Computed values

transition-state theory on rev-vdW-DF2//r2SCAN+rVV10 (no better than guessing on published processes) run on adsorbate-free Ru(0001) against model SiOCH (methylated a-SiO₂, 2.8 Si-bound CH₃ and 1.4 OH per square nanometre), initial uptake of bis(ethylcyclopentadienyl)ruthenium after the inhibitor 1,2,4-triazole (100 Pa; a layer with a one-molecule gap in each cell wherever it stays), precursor at 10 Pa (remark: this method missed its lab check on sticking probabilities; first steps on ideal surfaces, not a film's selectivity; one patch of a glass that a learned potential made; the limits are for a further step that takes 1 s or no time; the slab may have a lower form; this approach missed its lab check on selectivity; uptake on Ru(0001) may be too high; uptake on SiOCH may be too high) finished: lower limit of log10 of the uptake rate on Ru(0001) over that on SiOCH (150 °C) = 18.9, upper limit of log10 of the uptake rate on Ru(0001) over that on SiOCH (150 °C) = 21.9